First-principles data

Crystal	Symmetry	Case	Theory	Remark	Result
In4Co4BiSb3	No. 215	+1% uniaxial strain along [110]	r2SCAN+SOC	-	density of states within about 0.4 eV of the Fermi energy 0.747 states/eV per atom; strain-induced change in total energy 0.580 meV per atom; uniaxial normal stress (compression negative) 0.942 GPa
Ni3O8	No. 148	-	DFT (PBEsol)	not the ground state	density of states within about 0.4 eV of the Fermi energy 0.460 states/eV per atom; electron spin polarization in an energy window around E_F 19.55 %; arithmetic mean of the Voigt and Reuss shear moduli 73.73 GPa; VRH Young's modulus 190.8 GPa; C11 248.7 GPa; C12 110.6 GPa
HfNi2Cu3	Cmmm	-	DFT (r2SCAN)	-	density of states within about 0.4 eV of the Fermi energy 0.524 states/eV per atom; maximum phonon frequency at Γ (simulation cell) 372.2 cm⁻¹
ZnYAl4	No. 164	-	SCAN	-	density of states within about 0.4 eV of the Fermi energy 0.445 states/eV per atom
Pd3FeAg2	No. 123	-	r2SCAN+rVV10	-	density of states within about 0.4 eV of the Fermi energy 0.486 states/eV per atom; electron spin polarization in an energy window around E_F -40.72 %; largest atomic spin magnetic moment 3.463 μB
Au4Ge4Bi3Sb	P3m1	-	DFT (r2SCAN)	-	density of states within about 0.4 eV of the Fermi energy 0.449 states/eV per atom; maximum phonon frequency at Γ (simulation cell) 150.8 cm⁻¹
Ag3Cd2BiO6	No. 12	-1% biaxial strain in the (010) plane	DFT (r2SCAN)	-	density of states within about 0.4 eV of the Fermi energy 0.187 states/eV per atom; strain-induced change in total energy 2.123 meV per atom; ⟨σ_∥⟩ (tension positive) -2.167 GPa
Hf5InN4	No. 6	-	r2SCAN+D3(BJ)	-	density of states within about 0.4 eV of the Fermi energy 0.261 states/eV per atom; arithmetic mean of the Voigt and Reuss shear moduli 108.3 GPa; VRH Young's modulus 271.1 GPa; maximum phonon frequency at Γ (simulation cell) 567.9 cm⁻¹; excess enthalpy over a mechanical mixture of R-3m In3N2 and R-3m Hf3N2 -75.02 meV per atom; Hill-averaged Poisson ratio 0.252
CuPtSn8	C222	-	DFT (r2SCAN)	-	density of states within about 0.4 eV of the Fermi energy 0.383 states/eV per atom; maximum phonon frequency at Γ (simulation cell) 151.3 cm⁻¹; excess enthalpy over a mechanical mixture of Ccce PtSn4 and Ccce CuSn4 7.687 meV per atom
Rh5Co	No. 123	-	vdW-DF2	-	density of states within about 0.4 eV of the Fermi energy 1.407 states/eV per atom; largest atomic spin magnetic moment 1.540 μB
Zr2Pt2Se7Te	No. 156	+1.5% uniaxial strain along [1-100]	DFT-LDA	-	density of states within about 0.4 eV of the Fermi energy 0.291 states/eV per atom
BaIn2	P63/mmc	-	hybrid DFT (HSE06)	doubtful	density of states within about 0.4 eV of the Fermi energy 0.092 states/eV per atom